First-principles data

1. LaIrSbO [P4/nmm], (100) surface, 12.6 Å film: vdW-DF-C09 calculated E_gap 0.00 eV